| Formula | Space group | System | Functional | Remark | Result |
|---|---|---|---|---|---|
| bismuthyl nitrate | No. 54 | self-trapped electron | r²SCAN+rVV10 | - | E_trap 0.71 eV; Ec − Et 2.25 eV; lattice distortion energy 1.54 eV; barrier height for site-to-site hopping 0.45 eV |
| Ge3O4 | No. 135 | self-trapped hole | r2SCAN meta-GGA | - | E_trap 0.22 eV; trap level above the valence band edge 1.01 eV; lattice distortion energy 0.79 eV |
| cadmium orthoarsenate | No. 14 | self-trapped hole | r2SCAN meta-GGA | - | E_trap 0.92 eV; trap level above the valence band edge 2.61 eV; lattice distortion energy 1.69 eV |
| magnesium selenate | No. 62 | self-trapped hole | r2SCAN meta-GGA | - | E_trap 0.91 eV; trap level above the valence band edge 2.40 eV; lattice distortion energy 1.49 eV; barrier height for site-to-site hopping 0.33 eV |
| divanadium pentoxide | No. 62 | self-trapped hole | r²SCAN+rVV10 | - | E_trap 0.51 eV; trap level above the valence band edge 1.80 eV; lattice distortion energy 1.29 eV |
| wolframite-type scandium orthotantalate | No. 13 | self-trapped hole | r2SCAN meta-GGA | - | E_trap 0.59 eV; trap level above the valence band edge 1.75 eV; lattice distortion energy 1.16 eV; barrier height for site-to-site hopping 0.15 eV |
| K4BeP2 | R-3m | self-trapped electron | r²SCAN+rVV10 | no self-trapped carrier was found | E_trap 0.00 eV |
| Ba2Ho(BO3)2Cl | No. 11 | self-trapped electron | r2SCAN meta-GGA | - | E_trap 0.44 eV; Ec − Et 1.46 eV; lattice distortion energy 1.02 eV |
| low-temperature germanium disulphide | No. 43 | self-trapped hole | r²SCAN+rVV10 | - | E_trap 0.17 eV; trap level above the valence band edge 0.66 eV; lattice distortion energy 0.49 eV |
| perchloronaphthalene | No. 14 | self-trapped electron | r²SCAN+rVV10 | the carrier may be free | E_trap 0.03 eV; Ec − Et 0.14 eV; lattice distortion energy 0.11 eV |
| BaIn2Se4 | No. 70 | self-trapped hole | r²SCAN+rVV10 | no self-trapped carrier was found | E_trap 0.00 eV |
| CdAl4Sb4S | No. 160 | self-trapped electron | r²SCAN+rVV10 | no self-trapped carrier was found | E_trap 0.00 eV |
| skutterudite Co2Ge3S3 | No. 148 | self-trapped electron | r2SCAN meta-GGA | no self-trapped carrier was found | E_trap 0.00 eV |
| Dy3AgGeS7 | No. 173 | self-trapped electron | r2SCAN meta-GGA | - | E_trap 0.19 eV; Ec − Et 0.77 eV; lattice distortion energy 0.58 eV |
| Y3ScO6 | Cmc21 | self-trapped electron | r2SCAN meta-GGA | - | E_trap 0.38 eV; Ec − Et 1.17 eV; lattice distortion energy 0.79 eV |
| bridgmanite (MgSiO3) | Pnma | self-trapped hole | r2SCAN meta-GGA | - | E_trap 0.83 eV; trap level above the valence band edge 2.32 eV; lattice distortion energy 1.49 eV; barrier height for site-to-site hopping 0.13 eV |